DFT results

When a vacancy–sulfur defect pair (V_Zn–S_O) in zincite (zinc(II) oxide) (charge +1, spin 1/2, about C1 symmetry, nucleus: S with 1 O at 1.63 Å and 2 Zn at 2.42 to 2.69 Å, part of the defect and with the most spin) is calculated with PBEsol on HSE06 geometries (remark: the isotropic part lacks core polarization), the ³³S Fermi contact hyperfine coupling is 84.4 MHz and the b(³³S) [A∥ = a + 2b] is 43.3 MHz. When a strontium–sulfur defect pair (Sr_Hf–S_O) in m-hafnium dioxide (charge +1, spin 1/2, on the O site with 3 Hf at a mean 2.08 Å, about C1 symmetry, nucleus: S with 2 O at 1.66 to 2.03 Å, 3 Hf at 2.49 to 3.31 Å and 1 Sr at 2.74 Å, part of the defect and with the most spin) is calculated with r2SCAN on HSE06 geometries (remark: this charge is never the stable one; the isotropic part lacks core polarization), the ³³S Fermi contact hyperfine coupling is 223 MHz and the b(³³S) [A∥ = a + 2b] is 49.3 MHz. When a hydrogen–sulfur defect pair (H_i–S_O) in low quartz (silicon dioxide) (charge 0, spin 1/2, about C1 symmetry, nucleus: S with 2 Si at 2.08 to 2.09 Å and 1 H at 2.21 Å, part of the defect, 2.21 Å from the atom with the most spin) is calculated with PBEsol on HSE06 geometries (remark: this charge is never the stable one; the isotropic part lacks core polarization), the ³³S Fermi contact hyperfine coupling is 22.0 MHz and the b(³³S) [A∥ = a + 2b] is 17.3 MHz.